neutral Zn atom interacting with a neutral Au atom in vacuum, lowest electronic state found, relative to the separate atoms by scalar-relativistic Hartree-Fock (remark: not checked against measurements) → interatomic potential energy U(r) at r = 0.35 Å 8247.2 eV, interatomic potential energy U(r) at r = 0.4 Å 5626.9 eV, interatomic potential energy U(r) at r = 0.45 Å 3971.4 eV, interatomic potential energy U(r) at r = 0.5 Å 2857.1 eV, interatomic potential energy U(r) at r = 0.6 Å 1500.1 eV, interatomic potential energy U(r) at r = 0.7 Å 827.5 eV
neutral Ga atom interacting with a neutral Rb atom in vacuum, lowest electronic state found, relative to the separate atoms by scalar-relativistic ωB97M-V (remark: not checked against measurements) → interatomic potential energy U(r) at r = 0.25 Å 11600.3 eV, interatomic potential energy U(r) at r = 0.3 Å 7485.1 eV, interatomic potential energy U(r) at r = 0.35 Å 5001.8 eV, interatomic potential energy U(r) at r = 0.4 Å 3499.3 eV, interatomic potential energy U(r) at r = 0.45 Å 2498.8 eV, interatomic potential energy U(r) at r = 0.5 Å 1826.2 eV
an isolated pair of neutral Se and I atoms, lowest electronic state found, relative to the separate atoms by scalar-relativistic Hartree-Fock (remark: not checked against measurements) → interatomic potential energy U(r) at r = 2.2 Å 0.053 eV, interatomic potential energy U(r) at r = 2.4 Å -0.643 eV
neutral S atom interacting with a neutral Ga atom in vacuum, lowest electronic state found, relative to the separate atoms by scalar-relativistic MP2 (remark: not checked against measurements) → interatomic potential energy U(r) at r = 0.2 Å 9372.4 eV, interatomic potential energy U(r) at r = 0.25 Å 5840.6 eV, interatomic potential energy U(r) at r = 0.3 Å 3775.9 eV, interatomic potential energy U(r) at r = 0.35 Å 2540.5 eV, interatomic potential energy U(r) at r = 0.4 Å 1782.8 eV, interatomic potential energy U(r) at r = 0.45 Å 1300.1 eV
neutral Li atom interacting with a neutral Ir atom in vacuum, lowest electronic state found, relative to the separate atoms by scalar-relativistic PBE0 (remark: not checked against measurements) → interatomic potential energy U(r) at r = 0.125 Å 9562.8 eV, interatomic potential energy U(r) at r = 0.15 Å 6795.4 eV, interatomic potential energy U(r) at r = 0.2 Å 3748.0 eV, interatomic potential energy U(r) at r = 0.25 Å 2282.4 eV, interatomic potential energy U(r) at r = 0.3 Å 1494.8 eV, interatomic potential energy U(r) at r = 0.35 Å 1022.1 eV
neutral In atom interacting with a neutral Pt atom in vacuum, lowest electronic state found, relative to the separate atoms by scalar-relativistic PBE0 (remark: not checked against measurements; lacks spin-orbit coupling, which matters here) → interatomic potential energy U(r) at r = 1.8 Å 5.511 eV, interatomic potential energy U(r) at r = 2 Å -0.304 eV, interatomic potential energy U(r) at r = 2.2 Å -2.458 eV
neutral Be atom interacting with a neutral Cd atom in vacuum, lowest electronic state found, relative to the separate atoms by scalar-relativistic ωB97M-V (remark: not checked against measurements) → interatomic potential energy U(r) at r = 0.9 Å 60.42 eV, interatomic potential energy U(r) at r = 1 Å 39.28 eV, interatomic potential energy U(r) at r = 1.1 Å 26.47 eV, interatomic potential energy U(r) at r = 1.2 Å 18.38 eV, interatomic potential energy U(r) at r = 1.3 Å 13.06 eV, interatomic potential energy U(r) at r = 1.4 Å 9.438 eV
neutral He atom interacting with a neutral N atom in vacuum, lowest electronic state found, relative to the separate atoms by scalar-relativistic LDA (remark: not checked against measurements) → interatomic potential energy U(r) at r = 1.2 Å 2.746 eV, interatomic potential energy U(r) at r = 1.3 Å 2.653 eV, interatomic potential energy U(r) at r = 1.4 Å 1.896 eV, interatomic potential energy U(r) at r = 1.5 Å 1.289 eV, interatomic potential energy U(r) at r = 1.6 Å 0.862 eV, interatomic potential energy U(r) at r = 1.8 Å 0.362 eV